Calculated properties

| Compound | Symmetry | Theory | Maximum acousto-optic figure of merit M$_{2}$ for longitudinal waves [10⁻¹⁵ s³/kg] | Maximum n⁷p²/(ρv) for Brillouin scattering [10⁻⁹ m² s/kg] | Orientation-averaged dn/dp [10⁻³ per GPa] | Maximum stress-optic constant C [per TPa] |
|---|---|---|---|---|---|---|
| Y6TeO12 | R-3 | r2SCAN+rVV10 | 0.24 | 21.5 | 0.41 | 4.50 |
| LiTlS | P4/nmm, tetragonal | r2SCAN+rVV10 | 149.24 | 1781 | 46.26 | 109.18 |
| Cd$_{3}$Te$_{2}$Se | Cc, monoclinic | r2SCAN+rVV10 | 18.30 | 12.6 | -8.00 | 45.27 |
| CaBi4O9 | P2/c | r2SCAN+rVV10 | 10.72 | 434.2 | 2.87 | 8.00 |
| t-zirconium dioxide | - | r2SCAN+rVV10 | 1.40 | 112 | 1.19 | 4.88 |
| zinc-blende MgSe | F-43m | r2SCAN+rVV10 | 0.21 | 10.7 | 1.04 | 10.1 |
| spinel Sn3N4 | Fd-3m | r2SCAN+rVV10 | 19.58 | 965 | -12.18 | 6.40 |
| Ca$_{3}$Ta$_{6}$O$_{11}$ | P$\bar{3}$m1, trigonal | r2SCAN+rVV10 | 2.31 | 81.0 | 2.06 | 4.37 |
| Hf$_{3}$SnO$_{8}$ | P2, monoclinic | r2SCAN+rVV10 | 1.63 | 16.4 | 0.05 | 10.08 |
| BaZn$_{2}$O$_{3}$ | Immm, orthorhombic | r2SCAN+rVV10 | 0.66 | 15.3 | -0.86 | 6.70 |
| CsDyS$_{2}$ | P6$_{3}$/mmc, hexagonal | r2SCAN+rVV10 | 9.74 | 333 | 14.02 | 5.38 |
| Zn3Se2S | Cc | r2SCAN+rVV10 | 4.20 | 40.7 | -1.45 | 21.14 |
| calcium-ferrite-type CaGa2O4 | Pnma | r2SCAN | 1.04 | 23.3 | -1.86 | 2.52 |
| Dy2GeO5 | C2/c | r2SCAN+rVV10 | 2.44 | 94.0 | 5.13 | 6.27 |
| Cu$_{2}$B$_{2}$Se$_{3}$S | C2, monoclinic | r2SCAN+rVV10 | 10.11 | 434 | 0.55 | 24.11 |
| tetragonal zinc orthotitanate | - | r2SCAN+rVV10 | 0.89 | 81.5 | -0.05 | 7.60 |